Calculated properties

InGaZnO₄ in the amorphous state, Ga atom (bonded to 4 O; 3.35 Å from the defect) at an O vacancy holding two H (charge +2; as one H on metal and a hydroxyl; the missing O was bonded to 3 In and 1 Ga; nearest metals In at 2.1 Å, In at 2.2 Å, Ga at 2.3 Å, In at 2.4 Å and Ga at 3.4 Å); r²SCAN (remark: such values missed their lab check; a learned potential made the glass; the sign means little, as η is near 1); C_Q(⁷¹Ga): 13.7 MHz; ηQ: 0.92